DFT results

Ru(10-15) with adsorbed CH3; rev-vdW-DF2; zero-point energy change on adsorption 0.11 eV; net Bader charge on the adsorbate -0.28 e; work function change on adsorption (one adsorbate per 1.35 nm²) -0.13 eV; highest harmonic wavenumber of the adsorbate 3009 cm-1